{"compound": "pair of neutral C and Mo atoms in vacuum", "system": "lowest electronic state found, spin-unrestricted", "method": "scalar-relativistic LDA", "remark": "unlike r2SCAN's", "net number of unpaired spins (0.7 Å apart)": 0.00}
{"compound": "pair of neutral Cs and Tl atoms in vacuum", "system": "lowest electronic state found, spin-unrestricted", "method": "scalar-relativistic r2SCAN", "net number of unpaired spins (1.6 Å apart)": 2, "net number of unpaired spins (1.8 Å apart)": 2, "net number of unpaired spins (2 Å apart)": 2, "net number of unpaired spins (2.2 Å apart)": 2, "net number of unpaired spins (2.4 Å apart)": 2, "net number of unpaired spins (2.6 Å apart)": 2}
{"compound": "pair of neutral Xe and Lu atoms in vacuum", "system": "lowest electronic state found, spin-unrestricted", "method": "scalar-relativistic r2SCAN", "net number of unpaired spins (1.1 Å apart)": 1, "net number of unpaired spins (1.2 Å apart)": 1, "net number of unpaired spins (1.3 Å apart)": 1, "net number of unpaired spins (1.4 Å apart)": 3, "net number of unpaired spins (1.5 Å apart)": 3, "net number of unpaired spins (1.6 Å apart)": 1}
{"compound": "pair of neutral K and Y atoms in vacuum", "system": "lowest electronic state found, spin-unrestricted", "method": "scalar-relativistic r2SCAN", "net number of unpaired spins (2.4 Å apart)": 2, "net number of unpaired spins (2.6 Å apart)": 2, "net number of unpaired spins (2.8 Å apart)": 2, "net number of unpaired spins (3 Å apart)": 2}